Simulation summary

Formula	Symmetry	System	Functional	Remark	Result
InTiZnGa	No. 47	-	PBEsol	-	N(E) within ~0.2 eV of E_F 0.312 states/eV per atom; average v_F 6.377 10⁵ m/s; isotropic shear modulus μ (Hill approximation) 64.93 GPa; E_Hill 161.5 GPa; intraband plasma frequency ω_p (isotropic average) 4.907 eV; mean ρ_0 × λ over crystal directions 14.97 10⁻¹⁶ Ω m²
La4Zn4Ge2InSn	No. 44	-	r2SCAN	-	calculated band gap E_g 0.00 eV
ilmenite-type calcium tin oxide	-	+2% biaxial strain in (0001), no Poisson relaxation	r2SCAN	-	⟨d_NN⟩ 2.131 Å; shortest center-to-vertex distance in the O coordination polyhedron 2.081 Å; maximum first-shell bond length around oxygen 2.494 Å
Nb2Mo4RhPt	Pmmm	-	PBEsol	-	Θ_D (elastic) 381.9 K
Cs2SrMg2S4	C2/m	-	PBEsol	-	static k value 8.9
Ti2N2O	No. 12	-	r2SCAN	doubtful: two programs disagree under PBEsol	enthalpy of formation -2.12 eV/atom
Na2PdO2	No. 166	-	r2SCAN+rVV10	-	calculated band gap E_g 0.00 eV
YPb2	No. 63	+1.5% biaxial strain in (100), no Poisson relaxation	HSEsol+SOC	-	calculated band gap E_g 0.00 eV
copper(II) oxide (CuO)	No. 131	+1.2% uniaxial strain parallel to [001]	r2SCAN	-	room-temperature resistivity 35.3 μΩ·cm
Rb3TeF	No. 221	-	r2SCAN+D3(BJ)-ATM	-	volume 33.0 Å3/atom
ZrHf3C4	No. 47	-	AM05	-	volume 12.3 Å3/atom
CsHgF	P4/nmm	-	HSE06	doubtful: it relaxed to a cell whose proportions differ from the given one's by over 8%	volume 33.1 Å3/atom